α-quartz SiO2(10-10) with 7.6 vicinal silanols per nm², etch step (*O)3Si(OH) + HCl(g) → (*O)2SiCl(OH) + *OH (HCl breaking the Si-O back bond), 1.31 nm² cell by r2SCAN+rVV10 → vacuum-aligned HOMO level of the starting slab -8.50 eV, pre-reaction lowest unoccupied energy level of the slab with respect to vacuum -2.06 eV, Δμ⊥ per cell (initial surface → TS, outward positive) -0.21 e Å